Computed values

According to PBEsol, the (11-20) face of CGeSi2 (P3m1) (6.8 Å thick) has a γ_surf of 0.45 J/m2.

At the PBEsol+D3(BJ) level, a 2D slab of 4H-tin disulfide (2L) shows a cleavage energy Ecl of 0.53 J/m2.

According to PBE, the (010) face of ordered GeS0.5Te0.5 (Cm) (8.1 Å thick) has an average nearest-neighbor distance of 2.527 Å, a separation of the film's two opposite outermost atomic planes of 6.375 Å and a separation of the closest pair of atoms of 2.387 Å.

According to PBEsol+D3(BJ), the (0001) face of low quartz (silica) (5.5 Å thick) (remark: doubtful: it includes the strain energy of another functional's geometry) has a γ_surf of 2.44 J/m2. In experiments on SiO2 (quartz, P3121), the mean surface energy is 0.78 J/m² (powder).

According to PBEsol, the (11-20) face of HgMg3S2Te2 (P3m1) (8.6 Å thick) has a CBM depth below vacuum of 3.68 eV.

At the PBEsol level, MgCd2ZnSe4 (I-4) (remark: doubtful) shows a static dielectric constant ε0 of 9.8.

According to PBE, the (101) surface of phi-AgIn2 (I4/mcm) (6.6 Å film) has an average nearest-neighbor distance of 2.891 Å, a separation of the film's two opposite outermost atomic planes of 5.239 Å and a separation of the closest pair of atoms of 2.849 Å.

At the r2SCAN level, the (001) surface of SnGeO4 (I41/a) (8.0 Å film) shows a CBM depth below vacuum of 6.34 eV.

According to LDA, MoW2O9 (Cmmm) (remark: doubtful: it includes the strain energy of another functional's geometry) has a ΔH_mix relative to WO3 (P6/mmm) and MoO3 (P6/mmm) of 1.049 meV atom⁻¹.

At the LDA level, ordered Ga0.25Al0.75Sb (Pm) shows a Debye temperature (elastic) of 284.3 K.

According to LDA, a 2D slab of AsBi2S3SbTe3 (remark: doubtful: the cell and its end members may not have kept one structure) has a mixing energy relative to isostructural Bi2Sb2S3Te3 and Bi2As2S3Te3 sheets of 2.243 meV atom⁻¹.

At the EAM (force field) level, the (110) surface of Au (Im-3m) (6.9 Å film) shows a γ_surf of 1.19 J/m2. As measured, Au (Fm-3m) has a mean surface energy of 1.37 J/m².

At the BLYP level, the (010) face of PZT 50/50 (Amm2) (8.0 Å thick) shows a theoretical VBM–CBM gap of 2.80 eV.

At the LDA level, ordered Hf0.5Zr0.5C (P4/mmm) shows a N(E) within ~0.2 eV of EF of 0.143 states/eV per atom.

According to PW91, the (100) surface of Co2CSe (Pmn21) (4.2 Å film) (remark: doubtful: it includes the strain energy of another functional's geometry) has a γ_surf of 1.11 J/m2.

At the r2SCAN level, a neutral N vacancy in Ti3CN2 (I4/mmm) (30-atom cell) shows a N(E) within ~0.4 eV of EF of 0.325 states/eV per atom.

According to PBEsol, Cr2Te3 (R-3) has a second-order elastic constant C13 of 33.32 GPa, a second-order elastic constant C33 of 70.07 GPa, a second-order elastic constant C44 of 41.12 GPa and a highest spin moment of any atom of 2.982 μ_B. Measurements on Cr2Te3 (P-31c) find an ordered moment of 2.1 μB (for Cr, neutron diffraction).

According to PBE, a neutral Sr_i center in strontium dialuminate (C2/c) (24-atom supercell, elemental reference states) (remark: doubtful: it includes the strain energy of another functional's geometry) has an E_f of 2.64 eV.

At the r²SCAN+SOC level, BaSc4Si3 (P4/mmm) shows a N(E) within ~0.4 eV of EF of 0.643 states/eV per atom.

At the r2SCAN level, the (11-20) surface of Sn3Se2Te (P-3m1) (4.4 Å film) shows an average nearest-neighbor distance of 2.785 Å, a separation of the film's two opposite outermost atomic planes of 2.245 Å and a separation of the closest pair of atoms of 2.746 Å.

At the PBEsol level, a neutral Vac_Si center (next to 4 Si) in CSi3Sn2 (P3m1) (24-atom supercell, elemental reference states) shows an E_f of 0.62 eV.

At the PBEsol level, a 2D slab of gallium telluride shows a CBM depth below vacuum of 3.82 eV.

At the r²SCAN+rVV10 level, a 2D slab of NiPS4 (C2/m) (2L) shows a net magnetization of 0.17 Bohr magnetons per atom.

At the HSE06@PBE level, the (0001) face of ordered Si0.5Ge0.5 (R-3m) (H-passivated thin film, t = 19.2 Å) shows a VBM depth below vacuum of 4.82 eV.

At the PET-OMAD-S (machine-learned potential) level, TiVRuC (P-3m1) shows a VRH shear modulus G of 76.41 GPa, a polycrystalline Young's modulus (Hill) of 207.1 GPa, a second-order elastic constant C11 of 402.0 GPa, a second-order elastic constant C12 of 148.2 GPa, a second-order elastic constant C13 of 151.7 GPa and a second-order elastic constant C33 of 438.4 GPa.

At the PBEsol level, the (111) surface of L12 Fe3Pt (Pm-3m) (8.5 Å film) shows a work function of 5.01 eV.

At the PBEsol+U level, a neutral Va_O center (site 3 of 3) in copper metavanadate (P-1) (36-atom simulation cell) shows a theoretical E_LUMO − E_HOMO of 0.025 eV.

According to r2SCAN, ThGe2 (I41/amd) has a cell volume per atom of 22.9 Å3/atom.

According to PBE, the (010) face of rammelsbergite (nickel diarsenide) (11.5 Å thick) has a work function of 4.68 eV.

According to LDA, the (001) face of AgCa (Cmcm) (4.6 Å thick) has a N(E) within ~0.2 eV of EF of 0.369 states/eV per atom.

According to HSE06@PBE, the (110) face of double perovskite AgCs2F6In (Fm-3m) (6.4 Å thick) has a VBM depth below vacuum of 7.76 eV.

According to LDA, a neutral Si_i center in β-silicon nitride (Si-rich case, periodic cell with 28 atoms) (remark: doubtful: it includes the strain energy of another functional's geometry) has an E_f of 5.82 eV.